- SiF3I* → SiF2I* + F* on the Si-terminated CoSi2(111) surface: rev-vdW-DF2 (remark: a lower path, on which other bonds change too, may exist) Si-F separation at the saddle point for the dissociating bond 1.68 Å, modulus of the imaginary harmonic frequency of the transition structure on a rigid slab 127 cm⁻¹, net charge on the adsorbate at the saddle point (Bader partitioning) -0.33 e, E_ZPE(TS) − E_ZPE(IS) -0.04 eV
- bare amorphous InGaZnO4 substrate, surface O atom (bonded to Ga, and to Ta of the adsorbate; 0.2 Å below the adsorbate-free surface's top heavy atom) beside intact adsorbed TaCl5, at a coverage of 0.86/nm²: PBEsol ΔSCF on r2SCAN+rVV10 geometries (remark: its lab check passed, but had no case like this; one small patch, and a learned potential made the glass; partly dissociated, with a bond stretched by over 18%; a bond of the surface opens) binding energy E_b of the oxygen 1s level with respect to the vacuum level of the surface without adsorbates (calibrated to one measured line) 536.96 eV, O 1s chemical shift referenced to the substrate's own O 1s line 0.87 eV